First-principles data

Q: What does PBEsol give for perovskite SrTiO3 with 1 Ti substituting for Sr and 1 Sr vacancy per 4 formula units (lowest-energy configuration found, zero stress, space group P1, pseudocubic axes with a ≤ b ≤ c) (remark: not checked against measurements)?
A: The lattice constant a is 3.729 Å, the b is 3.945 Å, the lattice parameter c is 4.066 Å, the cell volume per formula unit is 59.57 Å³, the average cation–anion–cation bond angle between linked octahedra is 157.1 deg and the largest deviation of α, β or γ from 90° is 3.7 deg.

Q: What does r2SCAN on r2SCAN+rVV10 geometries give for intact adsorbed AlMeCl2 on clean NiAl(110) (surface coverage 1.08 nm⁻²)?
A: The Φ (with adsorbate) is 4.97 eV.

Task: estimate the DD-PBE0 on HSE06 geometries result for a vacancy–Se defect pair (V(Si)–Se(Si)) in diamond cubic elemental silicon [#227] (charge +1, spin 1/2, about Cs symmetry, nucleus: Si with 3 Si at 2.36 to 2.48 Å, 3.68 Å from the atom with the most spin, mean of 2 alike) (remark: the isotropic part lacks core polarization).
Answer: Fermi-contact hyperfine coupling a for silicon-29 -37.2 MHz and ²⁹Si anisotropic HFCC A_aniso (A∥ = A_iso + 2A_aniso) -2.47 MHz

Q: What does r2SCAN+rVV10 give for SiH3(NMe2) adsorbed on β-Si3N4(0001) with 6.0 NH2 and 6.0 NH per nm² (coverage 0.67 per nm², intact)?
A: The distortion energy of the surface on adsorption is 0.01 eV, the ΔE_def of the adsorbate is 0.00 eV, the ΔE_int of the deformed adsorbate and slab is -0.41 eV and the nonlocal dispersion component of E_ads is -0.23 eV.

Q: What does RPBE//rev-vdW-DF2 give for the reaction Cu(P(CH3)3)(acac)* + O* → Cu(CH3C(O)CHC(CH2)O)(P(CH3)3)* + OH* on Cu(111) (acac: acetylacetonate)?
A: The E_act vs. separately adsorbed reactants is 0.65 eV.

Task: estimate the r2SCAN+rVV10 result for the reaction BuSH → SBu* + H* (by S-H scission; BuSH = butanethiol) on amorphous HfO2 with 6.7 OH/nm² (1.19 nm² supercell) (remark: one patch of a glass that a learned potential made).
Answer: Bader partial charge on the reacting Hf atom in the transition-state structure 2.70 e, Bader partial charge on the reacting O atom in the transition-state structure -1.23 e, Bader partial charge on the reacting S atom in the transition-state structure -0.50 e and Bader partial charge on the reacting H atom in the transition-state structure 0.47 e

Task: estimate the ωB97M-V//ωB97X-D3(BJ) result for the gas-phase dissociation Sb(OEt)3⁺ (rearranged) → Sb(OEt)2⁺ + OEt (remark: not checked against measurements; a structure keeps a stray imaginary mode).
Answer: dissociation energy at 0 K 1.63 eV

Q: What does PBEsol give for Cu randomly substituted for Al in CuAl2 (copper dialuminide) [#140] (2.9 defects per 100 lattice sites, i.e. 4% of the Al sublattice)?
A: The Fermi-level DOS per atom is 0.36 states/(eV atom).

Q: What does ωB97X-D3(BJ) give for the gas-phase oxidative addition Ir(EtCp) + HCl → IrH(EtCp)Cl?
A: The Hirshfeld charge of Ir in the first reactant is 0.04 e, the Cl–H interatomic distance for the bond undergoing reaction in the second reactant is 1.28 Å, the Mayer bond index for the Cl-H bond that reacts in the second reactant is 0.99 and the Hirshfeld charge on Cl in the second reactant is -0.13 e.

Q: What does PBE0-D3(BJ)/SMD//B3LYP-D4 give for the aqueous cleavage of the Ga-As bond of Ga(OH)2(H2O)-AsH2 (a cluster model of GaAs) by H3PO4 (no further explicit waters, etchant at 1 mol/L, a path on which the metal first binds the new group) (remark: this method missed its lab check; no saddle was found, so a constrained structure stands in for it; includes the metal's uptake of water; the metal may hold too few waters)?
A: The TS3 free energy vs. free reactants (Ga-As bond rupture, 25 °C) is -4.7 kJ mol⁻¹.

Task: estimate the r2SCAN+rVV10 result for a B atom (bonded to 3 F, and to O of the surface) of intact adsorbed BF3 on amorphous InGaZnO4 with 6.9 OH groups/nm² (surface coverage 0.86 nm⁻²) (remark: one small patch, and a learned potential made the glass; the surface is metastable, as it has a lower form; partly dissociated, with a bond stretched by over 18%; a bond of the surface opens).
Answer: smallest bond length d(B–F) 1.37 Å, longest B–F bond length 1.58 Å, B–O bond length to the surface 1.42 Å and vertical position with respect to the top non-H surface atom prior to adsorption 0.8 Å

Q: What does harmonic transition-state theory on RPBE//rev-vdW-DF2 give for the reaction Ru(chd)(CO)3* → Ru(cyclo[CH2CHCHCHCHCH])(CO)3* + H* on Ru(0001) (chd: 1,3-cyclohexadiene)?
A: The log10 k_f(200 °C) in s⁻¹ is 6.2, the log10 k_f(300 °C) in s⁻¹ is 7.6, the log10 k_f(400 °C) in s⁻¹ is 8.6, the log10 of the backward rate constant in site⁻¹ s⁻¹ at 300 °C and unit coverages is 5.4 and the log10 of the reaction probability per incident gas molecule at 300 °C is -2.6.

Task: estimate the PBE0-D3(BJ)//ωB97X-D3(BJ) result for the gas-phase dissociative ionization e⁻ + Si(CH2Ph)F3 → Si(CH2Ph)F2 + F⁺ + 2 e⁻ (remark: not checked against measurements).
Answer: thermochemical threshold E_th(0 K) 24.16 eV

Task: estimate the r2SCAN+rVV10 result for the reaction Si* + TaF5(g) → [1 Ta in Si's place, with 1 F adsorbed]* + SiF4(g) at a top Si atom (originally bonded to 4 O) on amorphous SiO2 containing 1.4 free OH per nm² (1.45 nm² surface cell) (remark: not checked against measurements; one patch of a glass that a learned potential made; the site is in a strained three-membered ring; the surface is metastable, as it has a lower form).
Answer: ΔE_conv -1.25 eV

Q: What does PBEsol ΔSCF on r2SCAN+rVV10 geometries give for a C atom (bonded to O and 2 C; C-O 1.25 Å, C-C 1.43 to 1.53 Å) of gaseous 2,2,6,6-tetramethyl-3,5-heptanedione (enol) (Hthd) (molecule in vacuo)?
A: The carbon 1s ionisation energy referred to the vacuum level and calibrated against one measured line is 292.30 eV and the ΔE_B(C 1s) relative to C bound to 4 H in CH4(g) is 1.46 eV.

Task: estimate the PBEsol result for La4C2Cl5 [Immm] (r2SCAN structure, axes a < b < c) (remark: without dispersion, so weakly bound layers or chains may lie too far apart).
Answer: Sharvin conductance per unit area through the (001) plane 0.0118 ×10¹⁵ S/m², Sharvin conductance per unit area through the (100) plane 0.209 ×10¹⁵ S/m², Sharvin conductance per unit area through the (010) plane 0.0657 ×10¹⁵ S/m², Sharvin conductance per unit area through the (110) plane 0.188 ×10¹⁵ S/m², Sharvin conductance per unit area through the (101) plane 0.204 ×10¹⁵ S/m² and Sharvin conductance per unit area through the (011) plane 0.0600 ×10¹⁵ S/m²

Q: What does r2SCAN give for Cl substituting for Si at the Σ11 (113)[1-10] symmetric tilt grain boundary in fluorite NiSi2 (substituting on the most open Si site, one solute atom per 0.72 nm²) (remark: not checked against measurements)?
A: The segregation energy E_seg (zero: solute substituting in bulk NiSi2, negative: bound) is -1.93 eV.

Task: estimate the transition-state theory on rev-vdW-DF2//r2SCAN+rVV10 result for the reaction [C5H13O2Si]* + Ru(tmm)(CO)3 → [C5H13O2Si]Ru(tmm)(CO)2* + CO (Ru(tmm)(CO)3 = tricarbonyl(trimethylenemethane)ruthenium) at a full inhibitor layer of trimethoxy(propyl)silane (bound by Si(nPr)(OMe)3 + H* → SiC5H13O2* + CH4O; 2.0 per nm²), less one molecule per cell, on amorphous WO3 surface bearing 4.1 OH groups per square nanometer, a model of the native oxide on W metal (10 Pa gas pressure, 1.46 nm² cell) (remark: not checked against measurements; an unconfirmed saddle; one patch of a glass that a learned potential made; with estimated vibrations).
Answer: log10 of the site-normalized net reaction rate in s⁻¹ at 150 °C, with competing channels neglected -16.3, log10 of the site-normalized net reaction rate in s⁻¹ at 250 °C, with competing channels neglected -13.4 and log10 of the site-normalized net reaction rate in s⁻¹ at 350 °C, with competing channels neglected -11.4

Q: What does HSE06 on r2SCAN+rVV10 geometries give for Mo-doped polar orthorhombic (Pca2_1) Hf0.5Zr0.5O2 with Mo on 12.5% of the cation sites and compensating vacancies on 6.25% of the cation sites (zero pressure, single Zr14Hf12Mo4O64 SQS realization, uniform (no nucleation or domain walls) switching through the tetragonal phase) (remark: the tetragonal structure is distorted)?
A: The calculated energy gap (at the transition state) is 2.96 eV.

Task: estimate the RPBE-D3//r2SCAN+rVV10 result for SiMe3(NMe2) adsorbed on a free monolayer of WS2 (adsorbed without dissociation, 0.72/nm²) (remark: not checked against measurements).
Answer: adsorption energy E_ads (negative = exothermic) -0.63 eV

Q: What does r2SCAN give for a Ga dangling bond (backed by three N) with added Cl near the interface of Al2SiO5 on GaN(0001) (0.8 Å from the Al2SiO5/Ga-face GaN(0001) interface (interface 1), on the GaN side) (remark: one site in one model; a metastable level in HSE06; a lower structure may be missing; the passivant also bonds to other atoms; includes a wider rearrangement of the stack; the same calculation in HSE06 missed its lab check)?
A: The energy of the +2/+1 transition level relative to the valence-band edge of GaN is 0.29 eV.

Task: estimate the HSE06 on r2SCAN geometries result for an O atom (bonded to 1 In, 1 Ga and 2 Zn; to 1 In, 1 Ga and 1 Zn without the defect; 2.70 Å from the defect) at an O vacancy holding two H (charge 0; as two H on metals; the missing O was bonded to 3 In and 1 Zn; nearest metals In at 2.0 Å, In at 2.2 Å, In at 2.3 Å, Zn at 3.1 Å and Ga at 3.6 Å) in amorphous In-Ga-Zn oxide (In:Ga:Zn = 2:1:1) (remark: such values missed their lab check; a learned potential made the glass; the sign means little, as η is near 1).
Answer: C_Q(¹⁷O) -2.82 MHz

Task: estimate the r2SCAN+rVV10 result for SiF2 adsorbed on fluorinated α-Al2O3(0001), with 15.3 bridging F per nm² (coverage 0.73 per nm², intact).
Answer: distortion energy of the surface on adsorption 0.00 eV, ΔE_def of the adsorbate 0.00 eV, ΔE_int of the deformed adsorbate and slab -0.25 eV, nonlocal dispersion component of E_ads -0.15 eV, change in zero-point vibrational energy on adsorption 0.02 eV and highest harmonic vibrational frequency of the adsorbate 850 cm-1

Q: What does PBEsol give for Be-doped polar orthorhombic ZrO2 (Pca2₁) with Be on 3.12% of cation sites and charge-compensating vacancies on 1.56% of O sites ((111) film with ε_xx = ε_yy = +2% in the film plane, one quasirandom Zr31BeO63 supercell, monodomain, index 1 for the long axis, index 3 for the polarization direction relative to fluorite) (remark: not checked against measurements)?
A: The out-of-plane d33,f of a substrate-clamped film is 1.70 pm/V.